Formula & System & Functional & Shortest bond from adsorbate Rh to surface Rh [Å] & Maximum Rh-C bond length within the adsorbate [Å] & Length of the longest C-C bond within the adsorbed species [Å] \\
\hline
Rh(cod) adsorbed on Rh(211) & cod: 1,5-cyclooctadiene & rev-vdW-DF2 & 2.61 & 2.19 & 1.54 \\